Calculated properties

Within r2SCAN, TaTi3Mo4 [Pmm2] is found to have a density of 8.945 g/cm^3, an average nearest-neighbor distance of 2.595 angstrom, an a of 4.891 angstrom, a lattice parameter b of 5.151 angstrom, a lattice parameter c of 5.219 angstrom and an average distance from the Ti site to its 14 nearest neighbors of 2.952 angstrom.
tetragonal tin(IV) sulfide (SnS2) [I-42d, tetragonal] was studied in r2SCAN, where its density equals 3.515 g/cm^3, its average nearest-neighbor distance equals 2.409 angstrom, its a equals 5.900 angstrom, its lattice parameter c equals 9.925 angstrom and its average distance from the Sn site to its 4 nearest neighbors equals 2.409 angstrom. As measured, SnS2 (hexagonal, P-3m1) has a density of 4.5 g/cm³.
Within r2SCAN, orthorhombic CuZnSr3O5 [Imm2, orthorhombic] is found to have a density of 5.519 g/cm^3, an average nearest-neighbor distance of 2.138 angstrom, an a of 3.465 angstrom, a lattice parameter b of 3.958 angstrom, a lattice parameter c of 20.70 angstrom and an average distance between Cu and its 4 nearest neighbours of 1.961 angstrom.
orthorhombic Ga4S4TeSe [Imm2, orthorhombic] was studied in r2SCAN, where its density equals 3.992 g/cm^3, its average nearest-neighbor distance equals 2.326 angstrom, its a equals 6.927 angstrom, its lattice parameter b equals 7.121 angstrom, its lattice parameter c equals 10.35 angstrom and its average distance between Te and its 2 nearest neighbours equals 2.554 angstrom.
InGa5Al2Sb8 [R3m] was studied in r2SCAN, where its density equals 5.198 g/cm^3, its average nearest-neighbor distance equals 2.669 angstrom, its a equals 4.382 angstrom, its lattice parameter c equals 85.95 angstrom and its average distance from the Sb site to its 4 nearest neighbors equals 2.685 angstrom.
monoclinic AlGaInSb3 [Cc, monoclinic] was studied in r2SCAN, where its density equals 5.147 g/cm^3, its average nearest-neighbor distance equals 2.687 angstrom, its a equals 7.694 angstrom, its lattice parameter b equals 13.34 angstrom, its lattice parameter c equals 7.693 angstrom and its conventional unit-cell parameter β equals 109.5 °.
orthorhombic Ir2ZrSc [Cmmm, orthorhombic] was studied in r2SCAN, where its density equals 12.54 g/cm^3, its average nearest-neighbor distance equals 2.825 angstrom, its a equals 6.280 angstrom, its lattice parameter b equals 6.972 angstrom, its lattice parameter c equals 3.148 angstrom and its average distance from the Zr site to its 14 nearest neighbors equals 3.011 angstrom.
monoclinic Mg6TeS5 [Pm, monoclinic] was studied in r2SCAN, where its density equals 2.470 g/cm^3, its average nearest-neighbor distance equals 2.475 angstrom, its a equals 7.103 angstrom, its lattice parameter b equals 4.109 angstrom, its lattice parameter c equals 10.27 angstrom and its conventional unit-cell parameter β equals 103.4 °.
Within r2SCAN, triclinic In2K2SiGe3O12 [P1, triclinic] is found to have a density of 4.715 g/cm^3, an average nearest-neighbor distance of 1.842 angstrom, an a of 5.574 angstrom, a lattice parameter b of 6.956 angstrom, a lattice parameter c of 7.023 angstrom and an average distance between Ge and its 4 nearest neighbours of 1.757 angstrom.
tetragonal Cu2NaPSe4 [I-42m, tetragonal] was studied in r2SCAN, where its density equals 4.613 g/cm^3, its average nearest-neighbor distance equals 2.364 angstrom, its a equals 6.100 angstrom, its lattice parameter c equals 9.616 angstrom and its average distance from the Na site to its 4 nearest neighbors equals 2.832 angstrom.
Cs2TaOI4Br [I4mm] was studied in r2SCAN, where its density equals 4.652 g/cm^3, its average nearest-neighbor distance equals 2.843 angstrom, its a equals 8.079 angstrom, its lattice parameter c equals 11.49 angstrom and its mean distance between the I site and its first-shell neighbors equals 2.814 angstrom.
Within PBEsol, trigonal GaAl2N3 [P-3m1, trigonal] is found to have a density of 5.296 g/cm^3, an average nearest-neighbor distance of 2.042 angstrom, an a of 2.903 angstrom, a lattice parameter c of 7.116 angstrom and an average distance from the Al site to its 6 nearest neighbors of 2.036 angstrom.